crystal & method & remark & result \\
\hline
InGaP (In content 12.5%)/GaAsP (P content 37.5%) heterojunction, pseudomorphic on In0.25Al0.75P(110) & HSE06 + SOC & - & conduction-band offset (GaAs0.625P0.375 minus In0.125Ga0.875P) -0.016 eV; valence-band offset (In0.125Ga0.875P minus GaAs0.625P0.375) -0.279 eV; calculated band gap Eg of In0.125Ga0.875P 2.114 eV; calculated band gap Eg of GaAs0.625P0.375 1.818 eV \\
AlAs/GaAsSb (Sb content 18.75%) heterojunction, pseudomorphic on In0.5Al0.5P(001) & HSE06 + SOC & - & conduction-band offset (GaAs0.8125Sb0.1875 minus AlAs) -0.123 eV; valence-band offset (AlAs minus GaAs0.8125Sb0.1875) -0.880 eV; calculated band gap Eg of AlAs 1.979 eV; calculated band gap Eg of GaAs0.8125Sb0.1875 0.977 eV \\
KNbO3/KSbO3 on SrTiO3(001) & a dielectric-dependent hybrid + SOC & this method failed a lab check: barrier for electrons & conduction-band offset (KSbO3 minus KNbO3) -1.918 eV \\
InP/In0.8125Al0.0625Ga0.125As heterojunction, pseudomorphic on InP(001) & HSE06 + SOC & - & conduction-band offset (In0.8125Al0.0625Ga0.125As minus InP) -0.366 eV; valence-band offset (InP minus In0.8125Al0.0625Ga0.125As) -0.496 eV; calculated band gap Eg of InP 1.384 eV; calculated band gap Eg of In0.8125Al0.0625Ga0.125As 0.522 eV \\